Computed values

Crystal  Space group  System  Functional  Remark  Surface energy [J m⁻²]
TiCuGeSi (100)  No. 129  9.0 Å thick  r2SCAN  -  1.96
TiNb5Mo6  Immm  (001) surface, 6.8 Å film  vdW-DF3-opt2  doubtful: it includes the strain energy of another functional's geometry  2.90
La5IrGa2  Pbam  (010) surface, 12.1 Å film  HSE12s  doubtful: it includes the strain energy of another functional's geometry  0.82
FeCr$_{2}$Se$_{4}$ (110)  No. 12  10.2 Å thick  LDA  doubtful: it includes the strain energy of another functional's geometry  0.99
BaZn$_{2}$InSn (100)  No. 129  9.3 Å thick  PBEsol  -  0.78
UHg$_{2}$ (11-20)  No. 191  12.7 Å thick  PBEsol  -  1.07
NbPdSi (10-10)  No. 189  14.8 Å thick  PBEsol  -  2.29
YWO$_{4}$ (010)  No. 15  10.9 Å thick  r2SCAN  -  0.85
ordered CdSe$_{0.5}$Te$_{0.5}$ (100)  No. 129  6.2 Å thick  r²SCAN+D4  doubtful: it includes the strain energy of another functional's geometry  0.66
CaHgO2  P63/mmc  (11-20) surface, 3.6 Å film  r2SCAN  -  0.57
RuIr$_{3}$ (10-11)  No. 194  9.6 Å thick  r2SCAN  -  2.94
TaMo$_{2}$CN$_{2}$ (11-20)  No. 187  5.8 Å thick  HISS  doubtful: it includes the strain energy of another functional's geometry  3.39